Simulation summary

Boltzmann equation in r²SCAN+U, with Cd's mass set to 200.6 run on CdNiPtO4 (P4122), temperature: 300, grain: 50, mass of: Cd, mass: 200.6 (remark: without scattering by spins) finished: b-axis κ_L at 300 K (r2SCAN+U, phonon BTE, one element's mass altered) = 10.11 W m-1 K-1, lattice thermal conductivity along the c axis at 300 K (BTE, r2SCAN+U, one element's mass altered) = 12.14 W m-1 K-1, average lattice thermal conductivity for a grain size of 50 nm at 300 K (BTE, r2SCAN+U, atomic mass of one element changed) = 3.70 W m-1 K-1